When SrGeSe3 (C2/m) is calculated with PET-MAD-S 1.6 (machine-learned potential), the volume per atom is 28.2 Å^3/atom.
When a neutral C vacancy (site 3 of 5) in Zr2Ta2WC5 (Cm) (30-atom cell) is calculated with r2SCAN meta-GGA, the density of states within about 0.4 eV of the Fermi energy is 0.299 states/eV per atom.
When a (001) film of TaPt2 (about 8 Å thick ({11-20} on the underlying hexagonal axes), with Al for the outermost Ta) is calculated with HSE06 hybrid DFT, the computed band gap E_g is 0.00 eV.
We ran SevenNet-l3i5 (machine-learned potential) on Li substituting for Ag (site 2 of 3) in Ag5Cu3 (P4/mmm) (1 in 20) and found that its ΔE_sub is -0.51 eV.
We ran HSE06 hybrid DFT on a neutral V vacancy (12-fold site) in Ti5V8 (R-3m) (52-atom cell, Ti-rich) (remark: doubtful: it includes the strain energy of another functional's geometry) and found that its energy of formation is -0.39 eV.
When a chlorine-on-oxygen substitution in Ba2IrZnO6 (Fm-3m) (site fraction 1/18) is calculated with HSE06 hybrid DFT (remark: not the ground state), the net spin magnetization integrated over the cell is 8 μ_B and the largest atomic spin magnetic moment is 1.414 μ_B.
When the (010) surface plane of CdHg2S3 (Imm2) (12.4 Å slab) is calculated with HSE06 hybrid DFT, the computed band gap E_g is 1.57 eV.
When Se substituting for Br in a sheet of LaBr2 (1 in 24) is calculated with DFT (PBEsol), the computed energy gap between occupied and unoccupied states is 0.000 eV.
When Ni6Ag2Co3CuSn4 (Cm) is calculated with DFT (PBEsol), the ρ is 9.944 g/cm³, the average nearest-neighbor distance is 2.573 Å, the unit-cell parameter a is 9.365 Å, the lattice parameter b is 8.595 Å, the c is 7.088 Å and the ∠(a, c) of the conventional cell is 131.3 °.
We ran HSE06 hybrid DFT on HfPd2In (P4/mmm) and found that its density of states within about 0.2 eV of the Fermi energy is 0.353 states/eV per atom and its Fermi-surface average of v_F is 5.363 10⁵ m/s.
We ran DFT (PBEsol) on a (001) film of MoNi2 (about 8 Å thick ({0001} on the underlying hexagonal axes), with Pt for the outermost Ni) and found that its average nearest-neighbor distance is 2.531 Å, its separation of the outermost nuclei along the surface normal is 6.589 Å and its minimum distance d_min from a substitution site to any atom in the rest of the slab is 2.549 Å.
When a beryllium-on-zinc substitution in zinc tin antimonide (I-42d) (site fraction 1/8) is calculated with HSE06 hybrid DFT (remark: doubtful: it includes the strain energy of another functional's geometry), the ΔE_sub is 0.41 eV.
When the neutral oxygen vacancy (site 1 of 2) in RuAgBi2O6 (R3) (supercell size: 30 atoms) is calculated with r²SCAN+D3(BJ), the net spin magnetization integrated over the cell is 7 μ_B and the largest atomic spin magnetic moment is 1.594 μ_B.
When a 2D form of As2SSe2 (R-3m) (1 ML) is calculated with r²SCAN+D3(BJ), the valence band maximum below the vacuum level is 5.42 eV.
When ordered W1.5Mo1.5Pt (P-4m2) is calculated with r2SCAN meta-GGA, the unit-cell parameter a is 3.962 Å and the c is 7.917 Å.
When SrCuBiSe3 (P2_1/m) is calculated with DFT (PBEsol) (remark: without LO-TO splitting), the highest Γ-point phonon frequency is 182 cm^-1.